According to HSE06, MgIn2F4 (I4/mmm) has a calculated least direct gap of 3.43 eV.

At the r²SCAN level, KMg(CO3)(HCO3) (P1) shows a net magnetic moment of 0.00 μB per atom.